PET-MAD-S 1.6 (machine-learned potential) predicts that Pd₃Nb₂Se₈ in Pbam, orthorhombic (biaxial ε∥ = +1%, (001) plane) has a cell volume per atom of 24 Å^3/atom.
PET-OMat-S (machine-learned potential) predicts that ordered Sn₀.₁₂₅Si₀.₈₇₅C in Cm, monoclinic has a cell volume per atom of 11 Å^3/atom.
DFT-LDA gives Na₆CTe in P6̄m2, hexagonal a cell volume per atom of 23 Å^3/atom.
MACE-MPA-0 (machine-learned potential) gives Ca₂SbTaO₆ in P4/mmm, tetragonal a cell volume per atom of 14 Å^3/atom.